Computed values

* In3Ga5Sb8 (P3m1), neutral In vacancy (site 3 of 3), 48-atom cell: r2SCAN (remark: doubtful: the moment doesn't fit the electron count, so bands are partly filled on this k-mesh) total spin moment per cell 0.558 μB, highest spin magnetic moment among all atomic sites 0.132 μB
* V (Pm$\bar{3}$n), (001) slab, 8.9 Å thick film: MS-PBEl electron work function 4.19 eV [experiment: V (bcc, Im-3m): work function = 4.09 eV (thermionic emission)]